{"compound": "Al₄In₂Mn₃Te₇Se₅", "space_group": "Pmm2, No. 25", "method": "r2SCAN+rVV10", "density [g/cm³]": 4.77, "cohesive energy [eV/atom]": 3.59}
{"compound": "Be4BP", "space_group": "Pnma", "method": "DFT-r2SCAN", "bulk modulus [GPa]": 122}
{"compound": "Bi₃Y₂Ca₃", "space_group": "P6₃/mcm, No. 193", "method": "r2SCAN+rVV10", "largest atomic moment [μB]": 0.10, "magnetisation [T]": 0.00, "size of the spin polarisation at Fermi level [%]": 0.00, "lead of parallel spins over the best other order [meV per magnetic atom]": -15}
{"compound": "IrSnTeSe₆", "space_group": "P312, No. 149", "method": "r2SCAN+rVV10", "density [g/cm³]": 6.88, "energy above competing phases [meV/atom]": 7, "cohesive energy [eV/atom]": 3.60, "states at Fermi level [per eV per atom]": 0.44}
{"compound": "Rh₃Zr₂Si₄", "space_group": "Cmce, No. 64", "method": "DFT-r2SCAN", "volume [Å³/atom]": 15}
{"compound": "FeLa₂S₄", "space_group": "P1̄, No. 2", "method": "r2SCAN+rVV10", "largest atomic moment [μB]": 3.28, "magnetisation [T]": 0.00, "lead of parallel spins over the best other order [meV per magnetic atom]": -169}
{"compound": "MoMg₂O₅", "space_group": "Cc, No. 9", "method": "DFT-r2SCAN", "density [g/cm³]": 4.20, "energy above competing phases [meV/atom]": 72}
{"compound": "CoGe", "space_group": "P21/c", "system": "(011) surface", "method": "DFT-r2SCAN", "work function [eV]": 4.8}